SnMe4 adsorbed on hydroxylated α-Al2O3(0001), with 15.3 bridging OH per nm² (not dissociated, surface concentration 0.73E14 cm-2) was studied in r²SCAN+rVV10, where its energy cost of deforming the surface to its adsorbed geometry equals 0.01 eV, its adsorbate distortion energy equals 0.04 eV, its interaction energy between the deformed adsorbate and the deformed surface equals -0.57 eV and its dispersion component of the adsorption energy from the nonlocal correlation functional equals -0.33 eV.
atomic Cl adsorbed on amorphous HfO2 with 6.7 OH per nm² (coverage 0.84 per nm²) was studied in r²SCAN+rVV10 (remark: one small patch, and a learned potential made the glass), where its energy cost of deforming the surface to its adsorbed geometry equals 1.94 eV, its interaction energy between the deformed adsorbate and the deformed surface equals -3.52 eV, its dispersion component of the adsorption energy from the nonlocal correlation functional equals -0.16 eV, its change in zero-point energy upon adsorption equals 0.03 eV and its highest harmonic wavenumber of the adsorbate equals 251 cm-1.
CH4 adsorbed on α-cristobalite SiO2(101) with 4.9 Si-CH3 per nm² (not dissociated, surface concentration 0.61E14 cm-2) was studied in r²SCAN+rVV10, where its energy cost of deforming the surface to its adsorbed geometry equals 0.01 eV, its adsorbate distortion energy equals 0.00 eV, its interaction energy between the deformed adsorbate and the deformed surface equals -0.14 eV, its dispersion component of the adsorption energy from the nonlocal correlation functional equals -0.11 eV, its change in zero-point energy upon adsorption equals 0.04 eV and its highest harmonic wavenumber of the adsorbate equals 3142 cm-1.
Within r²SCAN+rVV10, atomic H adsorbed on Si(100)-(2×1), with one Cl on each dimer atom (coverage of 0.85 nm⁻²) (remark: a bond of the surface opens) is found to have an energy cost of deforming the surface to its adsorbed geometry of 2.39 eV, an interaction energy between the deformed adsorbate and the deformed surface of -3.68 eV, a dispersion component of the adsorption energy from the nonlocal correlation functional of -0.05 eV, a change in zero-point energy upon adsorption of 0.22 eV and a highest harmonic wavenumber of the adsorbate of 2163 cm-1.